Simulation summary

Within ωB97X-D3(BJ), the gas-phase protolysis Mo(CH2CHCH2)Cp(CO)2 + HCl → MoCpCl(CO)2 + CH3CHCH2 is found to have a ΔS_TS (298 K, 1 bar, singlet, step 1 of 2, vs. separated reactants) of -144.0 J/(mol K) and a vibrational zero-point term in H(TS) − H(separated reactants) for elementary step 1 of 2 along the singlet route of 1.4 kJ mol⁻¹. Within B2GP-PLYP-D3(BJ)//ωB97X-D3(BJ), the gas-phase dissociation SbCl → Sb + Cl (remark: not checked against measurements) is found to have a BDE(0 K) of 3.07 eV. Within HSE06-D3(BJ)//r²SCAN+rVV10, the reaction O-AlEt2* + H → O-AlEt(CH2CH2)* + H2 (hydrogen abstraction by a radical; following O-H* + AlEt3 → O-AlEt2* + C2H6; the grafted Al is bonded to one O and one OH of the surface) on α-cristobalite SiO2(101) slab with 4.9 single Si–OH groups per square nanometer of surface (A_cell = 1.63 nm²) is found to have a slab LUMO energy relative to vacuum after the reaction step (any gaseous product removed) of -1.49 eV. Within LAK on r²SCAN geometries, an O atom (bonded to 1 In, 1 Ga and 1 Zn; 3.69 Å from the defect) at interstitial H (charge -1; as a hydroxyl; nearest metals Ga at 2.5 Å, Zn at 2.5 Å, In at 2.6 Å, In at 2.6 Å and Zn at 3.3 Å) in a-InGaZnO4 cooled at a rate of 3 × 10¹² K/s (remark: such values missed their lab check; a learned potential made the glass; it may ionize in a larger cell; metals trap two of the electrons, and in HSE06 such forms are almost never as stable as charge +1) is found to have a NQCC C_Q for ¹⁷O of 3.88 MHz. Within DD-PBE0 on HSE06 geometries, a missing Si atom (VSi) in 4H-silicon carbide [P63mc, No. 186] (4H polytype, charge -1, spin 3/2, on the hexagonal site of Si, about C3v symmetry, nucleus: Si with 4 C at 1.84 to 1.90 Å, 1.84 Å from the atom with the most spin, mean of 3 alike) is found to have a net spin within the atom's Voronoi cell of 0.009 electrons. Within rev-vdW-DF2, the reaction CH3CHO* → CH3CO* + H* on Ni/Si-terminated NiSi(111) (remark: not checked against measurements) is found to have a reaction energy for separately adsorbed reactants and products of -0.13 eV. a pair of neutral Se and W atoms in vacuum (lowest electronic state found, classical scattering, repulsive part of the potential, vs. center-of-mass energy) was studied in scalar-relativistic CCSD(T) (remark: not checked against measurements; less sure, as one determinant describes the pair poorly), where its elastic momentum-transfer cross section Q_m at 100 eV equals 4.79 Å², its elastic momentum-transfer cross section Q_m at 300 eV equals 3.06 Å² and its elastic momentum-transfer cross section Q_m at 1000 eV equals 1.72 Å². Within ωB97M-V//r²SCAN+rVV10, SiMe2Cl2 adsorbed on Si(100)-(2×1), with one H on each dimer atom (non-dissociative adsorption, θ = 0.85 nm⁻²) (remark: not checked against measurements) is found to have an adsorption energy, defined as E(adsorbate/surface) − E(surface) − E(free adsorbate) of -0.43 eV. Al on Ti's site next to a vacancy of O in rutile TiO2 [P42/mnm] (charge 0, spin 1/2, about C1 symmetry, nucleus: Ti with 6 O at 1.91 to 2.01 Å, 3.54 Å from the atom with the most spin) was studied in HSE06, where its net spin within the atom's Voronoi cell equals 0.020 electrons, its N_s↑ − N_s↓ in the atom's PAW sphere equals 0.001 electrons, its integrated p spin density inside the atomic PAW sphere equals 0.001 electrons and its N_d↑ − N_d↓ in the atom's PAW sphere equals 0.021 electrons. Within rev-vdW-DF2 on r²SCAN+rVV10 geometries, one Ne atom in amorphous SiOCN with 11% H (modelled as Si40O40N18C10H14) (at one cell's lowest site, centred 2.68 Å from the nearest atom of the undisturbed glass, closest contact Ne to H 2.70 Å) (remark: not checked against measurements; the glass is a bond-switching model) is found to have an energy of solution from the gas phase (negative if energetically favourable) of -0.11 eV. Within r²SCAN+rVV10, HfCp2Me2 adsorbed on bare TiN(100) (non-dissociative adsorption, θ = 0.86 nm⁻²) (remark: the program warned about an electronic state) is found to have a shortest H-Ti bond length between adsorbate and surface of 2.41 Å and a largest Hf-C bond length change, adsorbed minus free molecule of 0.014 Å. Ga incorporated on the Al sublattice (GaAl) in ordered Sc0.125Al0.875N [Cm, No. 8] (ordered compound, not a random alloy, Wyckoff site 2a, 4 × N at d_avg = 1.91 Å) was studied in r2SCAN (remark: this charge state isn't settled), where its minimum Ga–N interatomic distance in charge state +1 equals 1.92 Å and its off-centre displacement of the Ga atom at charge +1 equals 0.06 Å. The reaction N-H* + HfCp(NMe2)3 → N-Hf(C5H5)(NMe2)2* + HNMe2 (HfCp(NMe2)3 = (cyclopentadienyl)tris(dimethylamido)hafnium) at a full inhibitor layer of butylamine (bound by BuNH2 → C4H11N*; 1.7 per nm²) on amorphous Si3N4 with 4.3 NH2 and 4.3 NH per nm² (1.16 nm² cell) was studied in HSE06-D3(BJ)//r²SCAN+rVV10 (remark: not checked against measurements; an unconfirmed saddle; its edge-sharing tetrahedra may be unusually reactive; one patch of a glass that a learned potential made; the slab has a lower form), where its energy of the transition state with respect to the separated reactants equals 0.09 eV, its activation barrier from the adsorbed state equals 1.18 eV and its TS energy on the inhibited surface relative to that on the uninhibited surface, each at its best site equals 0.68 eV. the gas-phase oxidative addition RhCl(CO) + HCl → RhHCl2(CO) was studied in PBE0-D3(BJ)//ωB97X-D3(BJ) (remark: the same calculation in ωB97M-V missed its lab check on transition metals' reaction enthalpies), where its ΔH of reaction at 298 K equals -90.9 kJ mol⁻¹. scission of surface-bound CHCHC into surface-bound CHC and CH on Rh(111) was studied in harmonic transition-state theory on rev-vdW-DF2 (remark: this method missed its lab check on barriers), where its log10 of the rate constant of the forward reaction in s⁻¹ at 200 °C equals 2.0, its log10 of the rate constant of the forward reaction in s⁻¹ at 300 °C equals 4.1, its log10 of the rate constant of the forward reaction in s⁻¹ at 400 °C equals 5.5 and its log10 of the reverse rate coefficient in s⁻¹ per surface site at 300 °C, for unit coverages of the reacting species equals 2.3. Within HSE06, H at an interstitial site (H_i) in ceria (CeO2) [Fm-3m, No. 225] is found to have a minimum H–O interatomic distance in charge state +1 of 0.97 Å and a minimum H–O interatomic distance in charge state 0 of 0.97 Å. Within r²SCAN+rVV10, a shorted capacitor of polar (Pca21) Hf0.5Zr0.5O2 (001) between Mo(110) electrodes (8 cation planes thick, ordered alloy, bcc Mo strained to fit the film, abrupt single-domain model, polarization counted from cubic fluorite, polarized from bottom to top, with one O moved from the film's outermost layer into the electrode at the bottom interface, one per 79 Å², neutral cell) (remark: not checked against measurements; the moved atom left the layer that it was put in) is found to have a relaxed d_min(vac–Zr) of 2.28 Å, a relaxed d_min(vac–O) of 2.48 Å, a relaxed d_min(vac–Mo) of 1.95 Å, a relaxed d_min(vac–Hf) of 2.20 Å, a distance from the moved O to the nearest O (after relaxation) of 2.45 Å and a distance from the moved O to the nearest Mo (after relaxation) of 1.99 Å. Within scalar-relativistic CCSD(T), a pair of neutral Ba and Os atoms in vacuum (lowest unrestricted SCF solution located) (remark: unlike r2SCAN's) is found to have a number of excess majority-spin electrons at a distance of 0.8 Å of 2. Within PBEsol ΔSCF on r²SCAN+rVV10 geometries, a C atom (bonded to H and 2 C, and to 3 Mo of the surface) of intact adsorbed Pt(MeCp)Me3 on clean Mo(110) (at a coverage of 0.89/nm²) (remark: its lab check passed, but had no case like this; partly dissociated, with a bond stretched by over 18%) is found to have an E_B(C 1s) (E_F = 0, calibrated to one experimental line) of 284.52 eV. SiBr2N(CH3)2_ads → SiBrN(CH3)2_ads + Br_ads on silicon-terminated NbSi2(10-12) was studied in RPBE//rev-vdW-DF2, where its E_TS − E_IS, with the adsorbed reactant as initial state equals 0.43 eV. Within harmonic transition-state theory on RPBE//rev-vdW-DF2, the reaction cyclo[CH(O)CH2CHCHCHCH2CH2CH]* → cyclo[CH2CH2CHCHCH2CHCHCH]* + O* on Cu(111) is found to have a log10 of the rate constant of the forward reaction in s⁻¹ at 200 °C of 4.8, a log10 of the rate constant of the forward reaction in s⁻¹ at 300 °C of 6.3, a log10 of the rate constant of the forward reaction in s⁻¹ at 400 °C of 7.4 and a log10 of the reverse rate coefficient in s⁻¹ per surface site at 300 °C, for unit coverages of the reacting species of -0.6. An O atom (bonded to 4 In; 2.88 Å from the defect) at an O vacancy (charge 0; the missing O was bonded to 2 In and 2 Zn; nearest metals Zn at 1.7 Å, In at 2.0 Å, In at 2.1 Å, Zn at 2.4 Å and In at 3.2 Å) in amorphous In-Ga-Zn oxide (In:Ga:Zn = 1:1:2) was studied in HSE06 on r²SCAN geometries (remark: such values missed their lab check; a learned potential made the glass), where its NQCC C_Q for ¹⁷O equals 5.50 MHz. Within transition-state theory on optB88-vdW//r²SCAN+rVV10, the reaction HfCp(NMe2)3 → Hf(C5H5)(NMe2)2* + NMe2* (HfCp(NMe2)3 = (cyclopentadienyl)tris(dimethylamido)hafnium) at a full inhibitor layer of methanesulfonic acid (bound by MeSO3H → CH3SO3* + ½ H2; 6.1 per nm²) on clean W(110) (1.48 nm² slab cell, gas phase at 10 Pa) (remark: not checked against measurements; a surface atom is drawn up, over an unknown barrier; from a constrained structure, not a true saddle; its electronic state is in doubt; with estimated vibrations) is found to have a log10(k/s⁻¹) from the adsorbed state at 250 °C of -66.8. Within PBEsol + non-self-consistent spin-orbit coupling on rescaled r²SCAN geometries, an isolated 0.45 nm thick (110) slab of MoSi2 (molybdenum disilicide) [I4/mmm, No. 139] (conduction along [1-10] at 300 K, 2 atomic planes thick) (remark: not checked against measurements) is found to have a G_ball/W of 3.93 G₀/nm, an area-normalized ballistic conductance of 0.674 ×10¹⁵ S/m², a per-area ballistic conductance ratio (G/A)/(G/A)_bulk of 5.57 and a conductivity relative to bulk at the same constant relaxation time of 4.10.